Computed values

hybrid DFT (HSE06) run on alpha-quartz SiO2 (P3221), F substitutional on O paired with a Sn substitutional on Si, charge 0, spin 1/2, about C1 symmetry, nucleus: O with 1 Si at 1.59 Å and 1 Sn at 1.97 Å, 1.97 Å from the atom with the most spin finished: principal ¹⁷O hyperfine value (smallest in size) = -31.9 MHz, principal ¹⁷O hyperfine value (middle in size) = -32.4 MHz, principal ¹⁷O hyperfine value (largest in size) = -82.6 MHz, core-polarization part of the isotropic ¹⁷O hyperfine coupling = 13.0 MHz
HSE06 on r²SCAN geometries run on melt-quenched amorphous InGaZnO4 (quench rate 3 K/ps), O atom (bonded to 2 In and 1 Ga; 2.75 Å from the defect) at interstitial H (charge -1; as H on metal; nearest metals In at 1.8 Å, Ga at 2.7 Å, Zn at 2.9 Å, Ga at 2.9 Å and In at 2.9 Å) (remark: such values missed their lab check; a learned potential made the glass; usually not the lowest form at this charge; includes a lasting rearrangement of the glass) finished: quadrupole coupling C_Q of ¹⁷O = 4.86 MHz